## RbKSn2O3 in R-3m, +0.5% biaxial strain in the (0001) plane
DFT (PBE) results
remark: without LO-TO splitting
highest zone-center phonon frequency: 607 cm⁻¹

## ZrGe2SiO8 in No. 35
rigid-ion Morse (force field) results
remark: without LO-TO splitting
highest zone-center phonon frequency: 1002 cm⁻¹